Computed values

OsMg₂LiH₅ (Cmc2₁, orthorhombic)
functional: DFT (r2SCAN)
ρ: 3.98 g/cm³
cohesive energy: 3.07 eV/atom

RhSeI (P3m1, trigonal)
functional: r2SCAN+D4
ρ: 6.93 g/cm³
decomposition energy (negative if stable): 76 meV/atom

Os₃Hf₄Li₄ (I4/mmm, tetragonal)
functional: DFT (r2SCAN)
ρ: 10.75 g/cm³
decomposition energy (negative if stable): 114 meV/atom
cohesive energy: 5.42 eV/atom
DOS(E_F): 0.49 per eV per atom

LaNaGe₂ (Cmcm, orthorhombic)
functional: DFT-PBE
ρ: 4.78 g/cm³
decomposition energy (negative if stable): 120 meV/atom
cohesive energy: 3.62 eV/atom
DOS(E_F): 0.28 per eV per atom

strontium selenogallate (SrGa₂Se₄) (Cccm, orthorhombic)
functional: DFT (r2SCAN)
ρ: 4.73 g/cm³
decomposition energy (negative if stable): 6 meV/atom
cohesive energy: 3.75 eV/atom

FeSb₂O₆ (P1, triclinic)
functional: r2SCAN+U
ρ: 6.10 g/cm³
decomposition energy (negative if stable): 146 meV/atom

TlLiO (P3m1, trigonal)
functional: rev-vdW-DF2
ρ: 7.80 g/cm³
decomposition energy (negative if stable): 110 meV/atom

A-site-ordered perovskite Fe₄Cu₃TbO₁₂
functional: r2SCAN+U
ρ: 6.36 g/cm³
decomposition energy (negative if stable): 18 meV/atom